Computed values

gas-phase protolysis Ir(acac)(cod) + CH3OH → Ir(CH3O)(cod) + Hacac, Hacac: acetylacetone (enol), acac: acetylacetonate, cod: 1,5-cyclooctadiene
functional: collision-limit rate theory on ωB97M-V//ωB97X-D3(BJ)
remark: this method missed its lab check on rates; no saddle was found, and the real rate may be far lower
log10 of an upper bound on the rate constant in cm³ molecule⁻¹ s⁻¹ (100 °C, high-pressure limit): -29.1
log10 of an upper bound on the rate constant in cm³ molecule⁻¹ s⁻¹ (200 °C, high-pressure limit): -24.5
log10 of an upper bound on the rate constant in cm³ molecule⁻¹ s⁻¹ (300 °C, high-pressure limit): -21.6
log10 of an upper bound on the rate constant in cm³ molecule⁻¹ s⁻¹ (400 °C, high-pressure limit): -19.4

gas-phase oxidative addition CoCp(CO) + SiH2Cl2 → CoH(SiHCl2)Cp(CO)
functional: collision-limit rate theory on PBE0-D3(BJ)//ωB97X-D3(BJ)
remark: the same calculation in ωB97M-V missed its lab check on rates; no saddle was found, and the real rate may be far lower; needs a change of spin, so may be far slower; may be far slower at low pressure
log10 of an upper bound on the rate constant in cm³ molecule⁻¹ s⁻¹ (100 °C, singlet path, high-pressure limit): -9.5
log10 of an upper bound on the rate constant in cm³ molecule⁻¹ s⁻¹ (200 °C, singlet path, high-pressure limit): -9.5
log10 of an upper bound on the rate constant in cm³ molecule⁻¹ s⁻¹ (300 °C, singlet path, high-pressure limit): -9.5
log10 of an upper bound on the rate constant in cm³ molecule⁻¹ s⁻¹ (400 °C, singlet path, high-pressure limit): -9.6

protolysis reaction AlCl₃(g) + CH₃CH(CH₃)OH(g) → Al(CH₃CH(CH₃)O)Cl₂(g) + HCl(g)
functional: collision-limit rate theory on ωB97M-V//ωB97X-D3(BJ)
remark: this method missed its lab check on rates; no saddle was found, and the real rate may be far lower; the pair may be trapped as a complex
log10 of an upper bound on the rate constant in cm³ molecule⁻¹ s⁻¹ (100 °C, high-pressure limit): -12.3
log10 of an upper bound on the rate constant in cm³ molecule⁻¹ s⁻¹ (200 °C, high-pressure limit): -12.0
log10 of an upper bound on the rate constant in cm³ molecule⁻¹ s⁻¹ (300 °C, high-pressure limit): -11.9
log10 of an upper bound on the rate constant in cm³ molecule⁻¹ s⁻¹ (400 °C, high-pressure limit): -11.7

the gas-phase reaction Al(CH3CH(CH3)O)(CH3)2 + Si(NH2)(OSiH3)3 → Al(NHSi(OSiH3)3)(CH3)2 + CH3CH(CH3)OH, second reactant: a molecular model of an amino group on oxide; surface modeled: silicon oxynitride
functional: collision-limit rate theory on PBE0-D3(BJ)//ωB97X-D3(BJ)
remark: not checked against measurements; no saddle was found, and the real rate may be far lower; the pair has a much lower bound form, so the molecule may stay on the site instead; the new group bends back onto the metal, which a surface may not allow
log10 of an upper bound on the rate constant in cm³ molecule⁻¹ s⁻¹ (100 °C, high-pressure limit): -15.0
log10 of an upper bound on the rate constant in cm³ molecule⁻¹ s⁻¹ (200 °C, high-pressure limit): -14.2
log10 of an upper bound on the rate constant in cm³ molecule⁻¹ s⁻¹ (300 °C, high-pressure limit): -13.6
log10 of an upper bound on the rate constant in cm³ molecule⁻¹ s⁻¹ (400 °C, high-pressure limit): -13.2

bimolecular gas-phase exchange ScBr₃ + BH₃ → ScHBr₂ + BH₂Br
functional: collision-limit rate theory on CCSD(T)//ωB97X-D3(BJ)
remark: not checked against measurements; no saddle was found, and the real rate may be far lower; the pair may be trapped as a complex
log10 of an upper bound on the rate constant in cm³ molecule⁻¹ s⁻¹ (100 °C, high-pressure limit): -27.2
log10 of an upper bound on the rate constant in cm³ molecule⁻¹ s⁻¹ (200 °C, high-pressure limit): -23.0
log10 of an upper bound on the rate constant in cm³ molecule⁻¹ s⁻¹ (300 °C, high-pressure limit): -20.3
log10 of an upper bound on the rate constant in cm³ molecule⁻¹ s⁻¹ (400 °C, high-pressure limit): -18.3

protolysis reaction RhCl(CO)₂(g) + (CH₃)₃CNH₂(g) → Rh((CH₃)₃CNH)(CO)₂(g) + HCl(g)
functional: collision-limit rate theory on ωB97M-V//ωB97X-D3(BJ)
remark: this method missed its lab check on rates; no saddle was found, and the real rate may be far lower; the pair may be trapped as a complex
log10 of an upper bound on the rate constant in cm³ molecule⁻¹ s⁻¹ (100 °C, high-pressure limit): -21.6
log10 of an upper bound on the rate constant in cm³ molecule⁻¹ s⁻¹ (200 °C, high-pressure limit): -19.4
log10 of an upper bound on the rate constant in cm³ molecule⁻¹ s⁻¹ (300 °C, high-pressure limit): -17.9
log10 of an upper bound on the rate constant in cm³ molecule⁻¹ s⁻¹ (400 °C, high-pressure limit): -16.9

the gas-phase reaction WF6 + Si(O)(OSiH3)2 → W(OSiF(OSiH3)2)F5, second reactant: a molecular model of a silanone, which is an Si=O; surface modeled: silica
functional: collision theory for hard spheres 5 Å across
remark: not checked against measurements; no saddle was found, and the real rate may be far lower
log10 of an upper bound on the rate constant in cm³ molecule⁻¹ s⁻¹ (100 °C, high-pressure limit): -9.6
log10 of an upper bound on the rate constant in cm³ molecule⁻¹ s⁻¹ (200 °C, high-pressure limit): -9.6
log10 of an upper bound on the rate constant in cm³ molecule⁻¹ s⁻¹ (300 °C, high-pressure limit): -9.6
log10 of an upper bound on the rate constant in cm³ molecule⁻¹ s⁻¹ (400 °C, high-pressure limit): -9.5

the gas-phase ligand exchange ZrCl4 + Al(C2H5)3 → Zr(C2H5)Cl3 + Al(C2H5)2Cl
functional: collision-limit rate theory on ωB97M-V//ωB97X-D3(BJ)
remark: not checked against measurements; no saddle was found, and the real rate may be far lower
log10 of an upper bound on the rate constant in cm³ molecule⁻¹ s⁻¹ (100 °C, high-pressure limit): -9.6
log10 of an upper bound on the rate constant in cm³ molecule⁻¹ s⁻¹ (200 °C, high-pressure limit): -9.6
log10 of an upper bound on the rate constant in cm³ molecule⁻¹ s⁻¹ (300 °C, high-pressure limit): -9.5
log10 of an upper bound on the rate constant in cm³ molecule⁻¹ s⁻¹ (400 °C, high-pressure limit): -9.5

the gas-phase ligand exchange Sc(N(CH3)2)3 + AlH3 → ScH(N(CH3)2)2 + AlH2(N(CH3)2)
functional: collision-limit rate theory on PW6B95-D3(BJ)//ωB97X-D3(BJ)
remark: not checked against measurements; no saddle was found, and the real rate may be far lower; the pair may be trapped as a complex
log10 of an upper bound on the rate constant in cm³ molecule⁻¹ s⁻¹ (100 °C, high-pressure limit): -9.4
log10 of an upper bound on the rate constant in cm³ molecule⁻¹ s⁻¹ (200 °C, high-pressure limit): -9.4
log10 of an upper bound on the rate constant in cm³ molecule⁻¹ s⁻¹ (300 °C, high-pressure limit): -9.3
log10 of an upper bound on the rate constant in cm³ molecule⁻¹ s⁻¹ (400 °C, high-pressure limit): -9.3

the gas-phase ligand exchange WO2Cl2 + BH3 → WH(O)2Cl + BH2Cl
functional: collision-limit rate theory on ωB97M-V//ωB97X-D3(BJ)
remark: not checked against measurements; no saddle was found, and the real rate may be far lower
log10 of an upper bound on the rate constant in cm³ molecule⁻¹ s⁻¹ (100 °C, high-pressure limit): -11.5
log10 of an upper bound on the rate constant in cm³ molecule⁻¹ s⁻¹ (200 °C, high-pressure limit): -10.8
log10 of an upper bound on the rate constant in cm³ molecule⁻¹ s⁻¹ (300 °C, high-pressure limit): -10.3
log10 of an upper bound on the rate constant in cm³ molecule⁻¹ s⁻¹ (400 °C, high-pressure limit): -10.0

gas-phase ligand exchange ScCp3 + AlH3 → ScHCp2 + AlH2Cp
functional: collision-limit rate theory on ωB97M-V//ωB97X-D3(BJ)
remark: not checked against measurements; no saddle was found, and the real rate may be far lower; the pair may be trapped as a complex
log10 of an upper bound on the rate constant in cm³ molecule⁻¹ s⁻¹ (100 °C, high-pressure limit): -10.2
log10 of an upper bound on the rate constant in cm³ molecule⁻¹ s⁻¹ (200 °C, high-pressure limit): -9.6
log10 of an upper bound on the rate constant in cm³ molecule⁻¹ s⁻¹ (300 °C, high-pressure limit): -9.4
log10 of an upper bound on the rate constant in cm³ molecule⁻¹ s⁻¹ (400 °C, high-pressure limit): -9.3

the gas-phase ligand exchange Al(CH3)2Cl + Al(C2H5)3 → Al(C2H5)(CH3)2 + Al(C2H5)2Cl
functional: collision theory for hard spheres 5 Å across
remark: not checked against measurements; no saddle was found, and the real rate may be far lower
log10 of an upper bound on the rate constant in cm³ molecule⁻¹ s⁻¹ (100 °C, high-pressure limit): -9.6
log10 of an upper bound on the rate constant in cm³ molecule⁻¹ s⁻¹ (200 °C, high-pressure limit): -9.6
log10 of an upper bound on the rate constant in cm³ molecule⁻¹ s⁻¹ (300 °C, high-pressure limit): -9.5
log10 of an upper bound on the rate constant in cm³ molecule⁻¹ s⁻¹ (400 °C, high-pressure limit): -9.5

protolytic elimination of HCl from Al(CH₃)₂Cl + N₂H₄ to form Al(NH₂NH)(CH₃)₂ in the gas phase
functional: collision-limit rate theory on CCSD(T)//ωB97X-D3(BJ)
remark: the same calculation in ωB97M-V missed its lab check on rates; no saddle was found, and the real rate may be far lower; the pair may be trapped as a complex; a second search found a slower path, over a saddle
log10 of an upper bound on the rate constant in cm³ molecule⁻¹ s⁻¹ (100 °C, high-pressure limit): -20.2
log10 of an upper bound on the rate constant in cm³ molecule⁻¹ s⁻¹ (200 °C, high-pressure limit): -18.0
log10 of an upper bound on the rate constant in cm³ molecule⁻¹ s⁻¹ (300 °C, high-pressure limit): -16.6
log10 of an upper bound on the rate constant in cm³ molecule⁻¹ s⁻¹ (400 °C, high-pressure limit): -15.6

bimolecular gas-phase exchange TaI₅ + BH₃ → TaHI₄ + BH₂I
functional: collision-limit rate theory on r²SCAN-D4//ωB97X-D3(BJ)
remark: not checked against measurements; no saddle was found, and the real rate may be far lower; one step's saddle wasn't found in DFT
log10 of an upper bound on the rate constant in cm³ molecule⁻¹ s⁻¹ (100 °C, high-pressure limit): -10.5
log10 of an upper bound on the rate constant in cm³ molecule⁻¹ s⁻¹ (200 °C, high-pressure limit): -10.0
log10 of an upper bound on the rate constant in cm³ molecule⁻¹ s⁻¹ (300 °C, high-pressure limit): -9.6
log10 of an upper bound on the rate constant in cm³ molecule⁻¹ s⁻¹ (400 °C, high-pressure limit): -9.4

gas-phase protolysis Al(N(CH3)2)3 + HCOOH → Al(N(CH3)2)2(HCOO) + HN(CH3)2
functional: collision theory for hard spheres 5 Å across
remark: not checked against measurements; no saddle was found, and the real rate may be far lower
log10 of an upper bound on the rate constant in cm³ molecule⁻¹ s⁻¹ (100 °C, high-pressure limit): -9.4
log10 of an upper bound on the rate constant in cm³ molecule⁻¹ s⁻¹ (200 °C, high-pressure limit): -9.4
log10 of an upper bound on the rate constant in cm³ molecule⁻¹ s⁻¹ (300 °C, high-pressure limit): -9.3
log10 of an upper bound on the rate constant in cm³ molecule⁻¹ s⁻¹ (400 °C, high-pressure limit): -9.3

bimolecular gas-phase exchange TaBr₅ + Zn(C₂H₅)₂ → Ta(C₂H₅)Br₄ + Zn(C₂H₅)Br
functional: collision theory for hard spheres 5 Å across
remark: not checked against measurements; no saddle was found, and the real rate may be far lower
log10 of an upper bound on the rate constant in cm³ molecule⁻¹ s⁻¹ (100 °C, high-pressure limit): -9.7
log10 of an upper bound on the rate constant in cm³ molecule⁻¹ s⁻¹ (200 °C, high-pressure limit): -9.6
log10 of an upper bound on the rate constant in cm³ molecule⁻¹ s⁻¹ (300 °C, high-pressure limit): -9.6
log10 of an upper bound on the rate constant in cm³ molecule⁻¹ s⁻¹ (400 °C, high-pressure limit): -9.5

the gas-phase protolysis ScCl3 + HI → ScCl2I + HCl
functional: collision-limit rate theory on PW6B95-D3(BJ)//ωB97X-D3(BJ)
remark: the same calculation in ωB97M-V missed its lab check on rates; no saddle was found, and the real rate may be far lower
log10 of an upper bound on the rate constant in cm³ molecule⁻¹ s⁻¹ (100 °C, high-pressure limit): -10.6
log10 of an upper bound on the rate constant in cm³ molecule⁻¹ s⁻¹ (200 °C, high-pressure limit): -10.3
log10 of an upper bound on the rate constant in cm³ molecule⁻¹ s⁻¹ (300 °C, high-pressure limit): -10.1
log10 of an upper bound on the rate constant in cm³ molecule⁻¹ s⁻¹ (400 °C, high-pressure limit): -10.0

gas-phase reaction MoOF4 + SiH3OSiOSiH3 → MoO(SiF(OSiH3)2)F3, second reactant: a molecular model of a twofold Si, which is a silylene; surface modeled: silica
functional: collision theory for hard spheres 5 Å across
remark: not checked against measurements; no saddle was found, and the real rate may be far lower
log10 of an upper bound on the rate constant in cm³ molecule⁻¹ s⁻¹ (100 °C, high-pressure limit): -9.6
log10 of an upper bound on the rate constant in cm³ molecule⁻¹ s⁻¹ (200 °C, high-pressure limit): -9.5
log10 of an upper bound on the rate constant in cm³ molecule⁻¹ s⁻¹ (300 °C, high-pressure limit): -9.5
log10 of an upper bound on the rate constant in cm³ molecule⁻¹ s⁻¹ (400 °C, high-pressure limit): -9.5

the gas-phase abstraction WOCl4 + SiCl3 → WOCl3 + SiCl4
functional: collision theory for hard spheres 5 Å across
remark: not checked against measurements; no saddle was found, and the real rate may be far lower; one step's saddle wasn't found in DFT
log10 of an upper bound on the rate constant in cm³ molecule⁻¹ s⁻¹ (100 °C, high-pressure limit): -9.6
log10 of an upper bound on the rate constant in cm³ molecule⁻¹ s⁻¹ (200 °C, high-pressure limit): -9.6
log10 of an upper bound on the rate constant in cm³ molecule⁻¹ s⁻¹ (300 °C, high-pressure limit): -9.6
log10 of an upper bound on the rate constant in cm³ molecule⁻¹ s⁻¹ (400 °C, high-pressure limit): -9.5

bimolecular gas-phase exchange AlCl₃ + BH₃ → AlHCl₂ + BH₂Cl
functional: collision-limit rate theory on CCSD(T)//ωB97X-D3(BJ)
remark: not checked against measurements; no saddle was found, and the real rate may be far lower
log10 of an upper bound on the rate constant in cm³ molecule⁻¹ s⁻¹ (100 °C, high-pressure limit): -15.1
log10 of an upper bound on the rate constant in cm³ molecule⁻¹ s⁻¹ (200 °C, high-pressure limit): -13.6
log10 of an upper bound on the rate constant in cm³ molecule⁻¹ s⁻¹ (300 °C, high-pressure limit): -12.7
log10 of an upper bound on the rate constant in cm³ molecule⁻¹ s⁻¹ (400 °C, high-pressure limit): -12.0

protolytic elimination of HCl from RhCl(PF₃)₂ + CH₃OH to form Rh(CH₃O)(PF₃)₂ in the gas phase
functional: collision-limit rate theory on ωB97M-V//ωB97X-D3(BJ)
remark: this method missed its lab check on rates; no saddle was found, and the real rate may be far lower
log10 of an upper bound on the rate constant in cm³ molecule⁻¹ s⁻¹ (100 °C, high-pressure limit): -19.9
log10 of an upper bound on the rate constant in cm³ molecule⁻¹ s⁻¹ (200 °C, high-pressure limit): -17.9
log10 of an upper bound on the rate constant in cm³ molecule⁻¹ s⁻¹ (300 °C, high-pressure limit): -16.7
log10 of an upper bound on the rate constant in cm³ molecule⁻¹ s⁻¹ (400 °C, high-pressure limit): -15.7

gas-phase ligand exchange Nb(N(CH3)2)5 + AlH3 → NbH(N(CH3)2)4 + AlH2(N(CH3)2)
functional: collision theory for hard spheres 5 Å across
remark: not checked against measurements; no saddle was found, and the real rate may be far lower
log10 of an upper bound on the rate constant in cm³ molecule⁻¹ s⁻¹ (100 °C, high-pressure limit): -9.4
log10 of an upper bound on the rate constant in cm³ molecule⁻¹ s⁻¹ (200 °C, high-pressure limit): -9.3
log10 of an upper bound on the rate constant in cm³ molecule⁻¹ s⁻¹ (300 °C, high-pressure limit): -9.3
log10 of an upper bound on the rate constant in cm³ molecule⁻¹ s⁻¹ (400 °C, high-pressure limit): -9.2

the gas-phase reaction Al(CH3CH(CH3)O)(CH3)2 + cyclo[OSiH2OSiH2] → Al(OSiH2OSiH2OCH(CH3)2)(CH3)2, second reactant: a molecular model of a siloxane ring of two Si; surface modeled: silica
functional: collision theory for hard spheres 5 Å across
remark: not checked against measurements; no saddle was found, and the real rate may be far lower
log10 of an upper bound on the rate constant in cm³ molecule⁻¹ s⁻¹ (100 °C, high-pressure limit): -9.5
log10 of an upper bound on the rate constant in cm³ molecule⁻¹ s⁻¹ (200 °C, high-pressure limit): -9.5
log10 of an upper bound on the rate constant in cm³ molecule⁻¹ s⁻¹ (300 °C, high-pressure limit): -9.4
log10 of an upper bound on the rate constant in cm³ molecule⁻¹ s⁻¹ (400 °C, high-pressure limit): -9.4

vapor-phase reaction of CoCl₂(TMEDA) with AlH₃ to form CoHCl(TMEDA) and AlH₂Cl, tmeda: tetramethylethylenediamine
functional: collision-limit rate theory on r²SCAN-D4//ωB97X-D3(BJ)
remark: not checked against measurements; no saddle was found, and the real rate may be far lower; the pair may be trapped as a complex
log10 of an upper bound on the rate constant in cm³ molecule⁻¹ s⁻¹ (100 °C, high-pressure limit): -10.0
log10 of an upper bound on the rate constant in cm³ molecule⁻¹ s⁻¹ (200 °C, high-pressure limit): -9.7
log10 of an upper bound on the rate constant in cm³ molecule⁻¹ s⁻¹ (300 °C, high-pressure limit): -9.5
log10 of an upper bound on the rate constant in cm³ molecule⁻¹ s⁻¹ (400 °C, high-pressure limit): -9.4

gas-phase ligand exchange Cu(P(CH3)3)Cp + AlH3 → CuH(P(CH3)3) + AlH2Cp
functional: collision-limit rate theory on ωB97M-V//ωB97X-D3(BJ)
remark: not checked against measurements; no saddle was found, and the real rate may be far lower; one step's saddle wasn't found in DFT
log10 of an upper bound on the rate constant in cm³ molecule⁻¹ s⁻¹ (100 °C, high-pressure limit): -13.3
log10 of an upper bound on the rate constant in cm³ molecule⁻¹ s⁻¹ (200 °C, high-pressure limit): -12.2
log10 of an upper bound on the rate constant in cm³ molecule⁻¹ s⁻¹ (300 °C, high-pressure limit): -11.5
log10 of an upper bound on the rate constant in cm³ molecule⁻¹ s⁻¹ (400 °C, high-pressure limit): -11.0

the gas-phase ligand exchange HfCl4 + BH3 → HfHCl3 + BH2Cl
functional: collision-limit rate theory on r²SCAN-D4//ωB97X-D3(BJ)
remark: not checked against measurements; no saddle was found, and the real rate may be far lower
log10 of an upper bound on the rate constant in cm³ molecule⁻¹ s⁻¹ (100 °C, high-pressure limit): -22.2
log10 of an upper bound on the rate constant in cm³ molecule⁻¹ s⁻¹ (200 °C, high-pressure limit): -19.1
log10 of an upper bound on the rate constant in cm³ molecule⁻¹ s⁻¹ (300 °C, high-pressure limit): -17.1
log10 of an upper bound on the rate constant in cm³ molecule⁻¹ s⁻¹ (400 °C, high-pressure limit): -15.7

vapor-phase conversion of RhCl(CO)₂ into RhH(SiHCl₂)Cl(CO)₂ via SiH₂Cl₂ oxidative addition
functional: collision-limit rate theory on CCSD(T)//ωB97X-D3(BJ)
remark: the same calculation in ωB97M-V missed its lab check on rates; no saddle was found, and the real rate may be far lower; may be far slower at low pressure
log10 of an upper bound on the rate constant in cm³ molecule⁻¹ s⁻¹ (100 °C, high-pressure limit): -9.6
log10 of an upper bound on the rate constant in cm³ molecule⁻¹ s⁻¹ (200 °C, high-pressure limit): -9.5
log10 of an upper bound on the rate constant in cm³ molecule⁻¹ s⁻¹ (300 °C, high-pressure limit): -9.5
log10 of an upper bound on the rate constant in cm³ molecule⁻¹ s⁻¹ (400 °C, high-pressure limit): -9.4

the gas-phase ligand exchange TaF5 + Al(C2H5)3 → Ta(C2H5)F4 + Al(C2H5)2F
functional: collision theory for hard spheres 5 Å across
remark: not checked against measurements; no saddle was found, and the real rate may be far lower
log10 of an upper bound on the rate constant in cm³ molecule⁻¹ s⁻¹ (100 °C, high-pressure limit): -9.6
log10 of an upper bound on the rate constant in cm³ molecule⁻¹ s⁻¹ (200 °C, high-pressure limit): -9.6
log10 of an upper bound on the rate constant in cm³ molecule⁻¹ s⁻¹ (300 °C, high-pressure limit): -9.5
log10 of an upper bound on the rate constant in cm³ molecule⁻¹ s⁻¹ (400 °C, high-pressure limit): -9.5

the gas-phase ligand exchange MoOF4 + Al(CH3)2Cl → MoOClF3 + Al(CH3)2F
functional: collision-limit rate theory on ωB97M-V//ωB97X-D3(BJ)
remark: not checked against measurements; no saddle was found, and the real rate may be far lower
log10 of an upper bound on the rate constant in cm³ molecule⁻¹ s⁻¹ (100 °C, high-pressure limit): -9.6
log10 of an upper bound on the rate constant in cm³ molecule⁻¹ s⁻¹ (200 °C, high-pressure limit): -9.6
log10 of an upper bound on the rate constant in cm³ molecule⁻¹ s⁻¹ (300 °C, high-pressure limit): -9.5
log10 of an upper bound on the rate constant in cm³ molecule⁻¹ s⁻¹ (400 °C, high-pressure limit): -9.5

protolytic elimination of HCl from IrCl₃ + CH₃OH to form Ir(CH₃O)Cl₂ in the gas phase
functional: collision-limit rate theory on r²SCAN-D4//ωB97X-D3(BJ)
remark: the same calculation in ωB97M-V missed its lab check on rates; no saddle was found, and the real rate may be far lower; a ground state's spin is unsure; needs a change of spin, so may be far slower; the pair may be trapped as a complex; a second search found a slower path, over a saddle; strong spin-orbit coupling is left out
log10 of an upper bound on the rate constant in cm³ molecule⁻¹ s⁻¹ (100 °C, singlet path, high-pressure limit): -14.2
log10 of an upper bound on the rate constant in cm³ molecule⁻¹ s⁻¹ (200 °C, singlet path, high-pressure limit): -13.5
log10 of an upper bound on the rate constant in cm³ molecule⁻¹ s⁻¹ (300 °C, singlet path, high-pressure limit): -13.0
log10 of an upper bound on the rate constant in cm³ molecule⁻¹ s⁻¹ (400 °C, singlet path, high-pressure limit): -12.7

the gas-phase ligand exchange HfF4 + Zn(C2H5)2 → Hf(C2H5)F3 + Zn(C2H5)F
functional: collision-limit rate theory on r²SCAN-D4//ωB97X-D3(BJ)
remark: not checked against measurements; no saddle was found, and the real rate may be far lower
log10 of an upper bound on the rate constant in cm³ molecule⁻¹ s⁻¹ (100 °C, high-pressure limit): -22.5
log10 of an upper bound on the rate constant in cm³ molecule⁻¹ s⁻¹ (200 °C, high-pressure limit): -19.5
log10 of an upper bound on the rate constant in cm³ molecule⁻¹ s⁻¹ (300 °C, high-pressure limit): -17.6
log10 of an upper bound on the rate constant in cm³ molecule⁻¹ s⁻¹ (400 °C, high-pressure limit): -16.2

the gas-phase oxidative addition IrCp + SiH2Cl2 → Ir(SiH2Cl)CpCl
functional: collision theory for hard spheres 5 Å across
remark: not checked against measurements; no saddle was found, and the real rate may be far lower; needs a change of spin, so may be far slower; may be far slower at low pressure
log10 of an upper bound on the rate constant in cm³ molecule⁻¹ s⁻¹ (100 °C, singlet path, high-pressure limit): -9.6
log10 of an upper bound on the rate constant in cm³ molecule⁻¹ s⁻¹ (200 °C, singlet path, high-pressure limit): -9.5
log10 of an upper bound on the rate constant in cm³ molecule⁻¹ s⁻¹ (300 °C, singlet path, high-pressure limit): -9.5
log10 of an upper bound on the rate constant in cm³ molecule⁻¹ s⁻¹ (400 °C, singlet path, high-pressure limit): -9.5